{"formula": "alpha-quartz GeO2", "sg": "P3_121", "case": "N atom occupying an O lattice site (N_O), charge +1, spin 1, about C1 symmetry, nucleus: Ge with 3 O at 1.71 to 1.73 Å and 1 N at 1.93 Å, 1.93 Å from the atom with the most spin", "xc": "hybrid DFT (HSE06)", "remark": "a lower, rearranged state exists", "CQ(⁷³Ge) [MHz]": -58.1, "quadrupole asymmetry parameter": 0.12, "net spin within the atom's Voronoi cell [electrons]": -0.004, "Ns↑ − Ns↓ in the atom's PAW sphere [electrons]": -0.006, "l = 1 component of the spin population in the atom's PAW sphere [electrons]": -0.017, "d-projected spin magnetization within the atom's PAW sphere [electrons]": 0.006}